DFT results

Th8Mo4O15(O2)(PO4)8 (P1) by r2SCAN+U => net magnetization 0.00 Bohr magnetons per atom
HfWTe (#129) by r2SCAN+rVV10 => net magnetization 0.00 Bohr magnetons per atom
MgCo2MnO4 (#3) by r2SCAN+U => net magnetization 0.38 Bohr magnetons per atom
LaFe3P (#129) by GGA-PBE => net magnetization 0.00 Bohr magnetons per atom
Rh3TiTe6 (#163) by r²SCAN => net magnetization 0.12 Bohr magnetons per atom
MgInPTe (#160) by HSEsol => net magnetization 0.00 Bohr magnetons per atom
Yb3Si5 (#189) by r²SCAN => net magnetization 0.00 Bohr magnetons per atom
Fe3O4 (I41/amd) by r2SCAN+U => net magnetization 0.86 Bohr magnetons per atom; vs measured: Fe3O4 (magnetite): saturation moment per atom 0.586 μB (saturation moment per formula unit, 0 K)